Calculated properties

formula, system, functional, remark, "EB of occupied level 43 (numbered from the HOMO, degenerate levels grouped) [eV]", "EB of occupied level 44 (numbered from the HOMO, degenerate levels grouped) [eV]", "EB of occupied level 45 (numbered from the HOMO, degenerate levels grouped) [eV]"
gaseous CoH(iPr-amd), "name: (N,N'-diisopropylacetamidinato)hydridocobalt", G0W0@ωB97X-D3(BJ)//ωB97X-D3(BJ), not checked against measurements, 25.0, 26.8, 29.1